DFT (PBEsol) predicts that Pb3GeO8 (space group R-3, No. 148) has a Debye temperature from elastic constants of 392.2 K. DFT (PBEsol) predicts that Ga2SrO4 (space group P21, No. 4) has a Debye temperature from elastic constants of 376.8 K. DFT (PBEsol) gives NaScTe2 (space group P-3m1, No. 164) a Debye temperature from elastic constants of 228.8 K. DFT (PBEsol) predicts that Al2CuPd (space group P4/mmm, No. 123) has a Debye temperature from elastic constants of 394.6 K. DFT (PBEsol) predicts that Bi2K2O5 (space group P1, No. 1) has a Debye temperature from elastic constants of 202.4 K. WC gives Ba2PbSrO4 (space group P4/mmm) a Debye temperature from elastic constants of 311.1 K and a hole conductivity effective mass (directional harmonic mean) of 0.211 m₀. DFT (PBEsol) gives Pd3Hg2 (space group C2/m, No. 12) a Debye temperature from elastic constants of 211.3 K. hybrid DFT (HSE06) predicts that PdTi2Si2 (space group Immm, No. 71) has a Debye temperature from elastic constants of 539.6 K.